Calculated properties

| Crystal | Space group | Case | Method | Defect's formation energy in mid-gap, under the growth that favours it [eV] |
|---|---|---|---|---|
| Te<sub>17</sub>Se<sub>12</sub> | P1, no. 1 | H<sub>i</sub> | the study of a defect (r2SCAN+rVV10, against HSE06's band edges) | 0.40 |